DFT results

Q: What does BLYP give for ordered W0.5Mo0.5C [P-6m2]?
A: The density of states within about 0.2 eV of the Fermi level is 0.187 states/eV per atom and the mean Fermi velocity is 5.484 10⁵ m/s.

Task: estimate the LDA result for a (11-20)-oriented surface of BeGePAs [R3m] (5.6 Å film).
Answer: density of states within about 0.2 eV of the Fermi level 0.273 states/eV per atom

Q: What does PBE give for a (100)-oriented surface of α-Pd3Nb (3.9 Å film)?
A: The density of states within about 0.2 eV of the Fermi level is 1.177 states/eV per atom.

Task: estimate the revPBE result for a (100)-oriented surface of ordered Hf0.25Ti0.75 [Imm2] (9.0 Å film).
Answer: density of states within about 0.2 eV of the Fermi level 1.037 states/eV per atom

Task: estimate the LDA result for an atomically thin sheet of NbHfSe4 [P2/m] (1 layer) (remark: doubtful).
Answer: density of states within about 0.2 eV of the Fermi level 0.454 states/eV per atom

Q: What does LDA give for a sheet of Hf2ZrNb2S10 [Cm] (2 layers) (remark: doubtful)?
A: The density of states within about 0.2 eV of the Fermi level is 0.347 states/eV per atom.

Q: What does PBEsol give for a (11-20)-oriented surface of AgCo [P-6m2] (6.7 Å film)?
A: The density of states within about 0.2 eV of the Fermi level is 1.137 states/eV per atom and the largest spin moment on one atom is 1.774 μB.

Task: estimate the PBE result for a (0001)-oriented surface of corundum-type titanium(III) oxide (7.0 Å film).
Answer: density of states within about 0.2 eV of the Fermi level 1.263 states/eV per atom